Calculated properties

With GGA-PBEsol, we obtain for cubic Mg2SnO4 (Fd-3m) (in the unit cell of Mg2GeO4) a mean nearest-neighbour distance of 1.942 Å and an average Sn-site bond length (4 nearest neighbors) of 1.922 Å.

Calculations on SnSi5 (P21/m) (+2% biaxial strain in the (001) plane, other dimensions held) with r²SCAN yield a mean nearest-neighbour distance of 2.408 Å, a min. Si–1NN distance of 2.361 Å and a longest center-to-vertex distance in the Si coordination polyhedron of 2.623 Å.

Calculations on trigonal In2Ga6TeSe7 (P3m1) (under +3.6% shear between [1-100] and [0001]) with PBE+D3(BJ) yield a mean nearest-neighbour distance of 2.527 Å, a min. In–1NN distance of 2.620 Å and a longest center-to-vertex distance in the In coordination polyhedron of 2.628 Å.

Calculations on monoclinic NbWSi4 (P2_1/m) (+2.4% equibiaxial strain in (001), other strain components zero) with GGA-PBEsol yield a mean nearest-neighbour distance of 2.630 Å, a min. W–1NN distance of 2.623 Å and a longest center-to-vertex distance in the W coordination polyhedron of 2.725 Å.

Calculations on orthorhombic ordered Mg0.5Zn0.5O (Pmc2_1) (in the unit cell of CdZnO2) with GGA-PBEsol yield a mean nearest-neighbour distance of 2.072 Å and an average Mg-site bond length (4 nearest neighbors) of 2.084 Å.

With GGA-PBEsol, we obtain for Ti3W3Al2C4 (P3m1) (on the lattice of Zr3W3Al2C4) a mean nearest-neighbour distance of 2.276 Å and an average distance from the Ti site to its first coordination shell of 2.201 Å.

Calculations on a sheet of WSe2 (+1% biaxial strain in its plane) with GGA-PBE yield a mean nearest-neighbour distance of 2.556 Å, a distance between the outermost atomic planes of 3.336 Å, a min. Se–1NN distance of 2.556 Å and a longest center-to-vertex distance in the Se coordination polyhedron of 2.556 Å.

With GGA-PBEsol, we obtain for orthorhombic Pt5NiGe3Si (Amm2) (under +1.5% shear between [010] and [100]) a mean nearest-neighbour distance of 2.458 Å, a min. Pt–1NN distance of 2.409 Å and a longest center-to-vertex distance in the Pt coordination polyhedron of 2.979 Å.

With GGA-PBEsol, we obtain for HfTiTa2Nb2C6 (P3m1) (+2.4% uniaxial strain along [0001], other dimensions held) a mean nearest-neighbour distance of 2.231 Å, a min. Nb–1NN distance of 2.240 Å and a longest center-to-vertex distance in the Nb coordination polyhedron of 2.251 Å.

Calculations on rock-salt TiN (Fm-3m) (+1.5% biaxial strain in the (110) plane, other dimensions held) with GGA-PBE yield a mean nearest-neighbour distance of 2.141 Å, a min. N–1NN distance of 2.141 Å and a longest center-to-vertex distance in the N coordination polyhedron of 2.156 Å.

Calculations on AgNbS3 (R3c) (+3.6% uniaxial strain along [1-100], other dimensions held) with GGA-PBEsol yield a mean nearest-neighbour distance of 2.365 Å, a min. Nb–1NN distance of 2.308 Å and a longest center-to-vertex distance in the Nb coordination polyhedron of 2.719 Å.

With GGA-PBE, we obtain for Pd3Ni3Mn2N2 (P4mm) (on the lattice of Pd3Ni3Zn2N2) a mean nearest-neighbour distance of 2.094 Å and an average Mn-site bond length (12 nearest neighbors) of 2.807 Å.

With GGA-PBEsol, we obtain for orthorhombic In3GaPAs3 (Pmm2) (+1.5% [100] uniaxial strain, lateral dimensions fixed) a mean nearest-neighbour distance of 2.557 Å, a min. Ga–1NN distance of 2.500 Å and a longest center-to-vertex distance in the Ga coordination polyhedron of 2.509 Å.

Calculations on trigonal ordered ReS1.5Te0.5 (P3m1) (in the unit cell of Nb2S3Te) with PBE+D3(BJ) yield a mean nearest-neighbour distance of 2.461 Å and an average distance from the Re site to its first coordination shell of 2.403 Å.

Calculations on tetragonal MnCuZnAl (P4mm) (under +1.12% shear between [100] and [001]) with GGA-PBE yield a mean nearest-neighbour distance of 2.592 Å, a min. Mn–1NN distance of 2.573 Å and a longest center-to-vertex distance in the Mn coordination polyhedron of 2.763 Å.

Calculations on cubic Pb2ZrHfO6 (Fm-3m) (in the unit cell of Pb2ZrTiO6) with GGA-PBE yield a mean nearest-neighbour distance of 2.201 Å and an average Hf-site bond length (6 nearest neighbors) of 2.029 Å.